CoNiZnO₄ (Imma, No. 74), external pressure of 10 GPa
functional: r2SCAN meta-GGA
near-Fermi-level density of states (DOS, window half-width ≈ 0.4 eV): 0.259 states/eV per atom
spin polarization near the Fermi level: 87.26 %
maximum spin magnetic moment on a single atom: 0.969 μB

Co₆BSnPb (P4/nmm, No. 129)
functional: r2SCAN meta-GGA
near-Fermi-level density of states (DOS, window half-width ≈ 0.4 eV): 0.924 states/eV per atom
spin polarization near the Fermi level: -56.43 %
maximum spin magnetic moment on a single atom: 1.429 μB

Fe₅GaAl₂ (I4/mmm, No. 139)
functional: TM
near-Fermi-level density of states (DOS, window half-width ≈ 0.4 eV): 0.874 states/eV per atom
spin polarization near the Fermi level: -27.10 %
maximum spin magnetic moment on a single atom: 2.168 μB

Au2Cu (Cmcm)
functional: rMS-RPBEl
near-Fermi-level density of states (DOS, window half-width ≈ 0.4 eV): 0.290 states/eV per atom

Nb3GeO6 (P6322), -0.8% biaxial strain in the (0001) plane
functional: MS2
near-Fermi-level density of states (DOS, window half-width ≈ 0.4 eV): 0.409 states/eV per atom

Co₂Ni₂CuRu₂ (Pm, No. 6)
functional: DFT (PBEsol)
near-Fermi-level density of states (DOS, window half-width ≈ 0.4 eV): 1.341 states/eV per atom
spin polarization near the Fermi level: -1.48 %
maximum spin magnetic moment on a single atom: 1.694 μB

W₃TaS₂Se₄Te₂ (P3m1, No. 156)
functional: DFT-LDA
near-Fermi-level density of states (DOS, window half-width ≈ 0.4 eV): 0.271 states/eV per atom

BaSr₃Ce₂O₆ (C2, No. 5)
functional: DFT (PBEsol)
remark: doubtful
near-Fermi-level density of states (DOS, window half-width ≈ 0.4 eV): 1.148 states/eV per atom

Nb₅Si₃ (I4/mcm, No. 140), -1.2% (110) biaxial strain
functional: r2SCAN meta-GGA
near-Fermi-level density of states (DOS, window half-width ≈ 0.4 eV): 0.390 states/eV per atom
ΔE vs. the undeformed cell: 6.039 meV atom⁻¹
mean in-plane stress σ_∥ (positive = tensile): -5.122 GPa

Ta₆MoW₄Ir (Imm2, No. 44)
functional: r²SCAN+rVV10
near-Fermi-level density of states (DOS, window half-width ≈ 0.4 eV): 0.486 states/eV per atom

ordered Hf₀.₆₂₅Zr₀.₃₇₅N (P2/m, No. 10), under biaxial strain of -2.25% in the (001) plane, other dimensions fixed
functional: r2SCAN meta-GGA
near-Fermi-level density of states (DOS, window half-width ≈ 0.4 eV): 0.265 states/eV per atom
ΔE vs. the undeformed cell: 25.72 meV atom⁻¹
mean in-plane stress σ_∥ (positive = tensile): -16.12 GPa

Zr10CrW (P-1), +1.6% biaxial strain in the (001) plane, other dimensions held
functional: DFT (PBEsol)
near-Fermi-level density of states (DOS, window half-width ≈ 0.4 eV): 1.397 states/eV per atom
ΔE vs. the undeformed cell: 7.817 meV atom⁻¹
mean in-plane stress σ_∥ (positive = tensile): 3.632 GPa

ordered Ta₁.₅Nb₀.₅W (Cmmm, No. 65)
functional: r2SCAN meta-GGA
near-Fermi-level density of states (DOS, window half-width ≈ 0.4 eV): 0.922 states/eV per atom

Ca₂SiTe₄ (Imma, No. 74), ordered, space group Imma, 46% unlike pairs
functional: HSE06 hybrid DFT
near-Fermi-level density of states (DOS, window half-width ≈ 0.4 eV): 0.297 states/eV per atom

Ti₆W₅Al (Immm, No. 71), under uniaxial strain of +3% in the [100] direction
functional: vdW-DF2
near-Fermi-level density of states (DOS, window half-width ≈ 0.4 eV): 1.116 states/eV per atom

Hf₄Zr₄Mo₃WIr₄ (P-43m, No. 215), -1.5% (001) biaxial strain
functional: DFT (PBEsol)
near-Fermi-level density of states (DOS, window half-width ≈ 0.4 eV): 0.732 states/eV per atom
ΔE vs. the undeformed cell: 9.077 meV atom⁻¹
mean in-plane stress σ_∥ (positive = tensile): -5.846 GPa

MnFe₈Pt₂Pd (Amm2, No. 38), [001]–[010] shear strain: +4.5%
functional: r2SCAN meta-GGA
remark: not the ground state; doubtful: the cells may differ in a second way, such as a distortion that only some of them made, so their differences needn't come from the stated change
near-Fermi-level density of states (DOS, window half-width ≈ 0.4 eV): 0.642 states/eV per atom

Ta3W13 (Amm2), +2% uniaxial strain along [010], other dimensions held
functional: DFT (PBEsol)
near-Fermi-level density of states (DOS, window half-width ≈ 0.4 eV): 0.411 states/eV per atom
ΔE vs. the undeformed cell: 8.913 meV atom⁻¹
stress along the uniaxial loading direction (positive for tension): 8.977 GPa

CaCo₂Ge₂ (I4/mmm, No. 139), using the GdCo₂Ge₂ cell parameters
functional: r2SCAN meta-GGA
near-Fermi-level density of states (DOS, window half-width ≈ 0.4 eV): 0.466 states/eV per atom

P₂SeS₂O₂ (C2/c, No. 15)
functional: rev-vdW-DF2
near-Fermi-level density of states (DOS, window half-width ≈ 0.4 eV): 0.244 states/eV per atom

UPt₄B (P6/mmm, No. 191)
functional: DFT (PBEsol)
near-Fermi-level density of states (DOS, window half-width ≈ 0.4 eV): 1.428 states/eV per atom
spin polarization near the Fermi level: 75.04 %
maximum spin magnetic moment on a single atom: 2.056 μB

MoW₂S₈ (P-3m1, No. 164)
functional: DFT-LDA
near-Fermi-level density of states (DOS, window half-width ≈ 0.4 eV): 0.491 states/eV per atom

Ba₂Cu₂BiAs (P-6m2, No. 187), external pressure of 1.5 GPa
functional: DFT-LDA
near-Fermi-level density of states (DOS, window half-width ≈ 0.4 eV): 0.235 states/eV per atom

Nb₃Cr (P6₃/mmc, No. 194)
functional: r2SCAN meta-GGA
near-Fermi-level density of states (DOS, window half-width ≈ 0.4 eV): 0.799 states/eV per atom
relative total energy (C2/m phase taken as zero): 62.06 meV atom⁻¹